Simulation summary

crystal, space group, system, functional, ionisation energy [eV]
Pb2STe, R3m, "(11-20) surface, 10.6 Å film", DFT-LDA, 4.83